DFT results

crystal & space group & method & remark & ω_max(Γ) [cm^-1] \\
\hline
cubic Ba3GaO & Pm-3m, No. 221 & PET-OMAD-S (machine-learned potential) & without LO-TO splitting & 149 \\